When Ga4AlPAs4 (R3m) (-2.25% biaxial strain in the (0001) plane) is calculated with r2SCAN (remark: without LO-TO splitting), the top optical phonon is 444 cm-1.
We ran r2SCAN on LaTe2Tl (No. 160) (remark: without LO-TO splitting) and found that its top optical phonon is 133 cm-1.
We ran PBEsol on Li2BiSbS4 (P2/m) (remark: without LO-TO splitting) and found that its top optical phonon is 277 cm-1.
When Ge2InO7Y (No. 5) is calculated with PBEsol (remark: without LO-TO splitting), the top optical phonon is 882 cm-1.
We ran SevenNet-0 (machine-learned potential) on Ga3SSe (No. 10) (remark: doubtful: it relaxed to a cell whose proportions differ from the given one's by over 8%; without LO-TO splitting) and found that its top optical phonon is 249 cm-1.
We ran PBEsol on La4O (No. 221) ((110) biaxial strain, ε = -2.4%) (remark: without LO-TO splitting) and found that its top optical phonon is 327 cm-1.
We ran HSE06 on Cd4SSe4Zn (No. 44) (applied [100]–[010] shear of +3%) (remark: without LO-TO splitting) and found that its top optical phonon is 271 cm-1.
We ran r2SCAN on Al3Ni5 (No. 65) (remark: without LO-TO splitting) and found that its top optical phonon is 408 cm-1.